Computed values

Formula & Case & Theory & Remark & Bader atomic charge of the C atom taking part in the reaction, at the transition state [e] & Bader atomic charge of the H atom taking part in the reaction, at the transition state [e] \\
\hline
clean (0001) surface of ruthenium & reaction Hf(OiPr)4 → C12H27HfO4* + H* (by C-H scission; Hf(OiPr)4 = tetraisopropoxohafnium) at a full inhibitor layer of (dimethylamino)trimethylsilane (bound by SiMe3(NMe2) → SiC5H14N* + ½ H2; 1.9 per nm²), surface cell area 1.57 nm² & r²SCAN+rVV10 & an unconfirmed saddle; the inhibitors move aside, over an unknown barrier & -0.17 & -0.04 \\